First-principles data

BiInTeS$_{2}$ (space group Pm, monoclinic) / SCAN+rVV10 / mixing energy relative to BiInS$_{3}$ and BiInTe$_{3}$ in the R3m structure: 39.28 meV/atom